| Crystal | Symmetry | Method | Remark | Mixing energy relative to LiAg3TiSe4 and LiAg3TiS4 in the P-43m structure [meV/atom] |
|---|---|---|---|---|
| LiAg3TiSe3S | R3m | PBEsol+U | doubtful: the cell and its end members may not have kept one structure | -1.34 |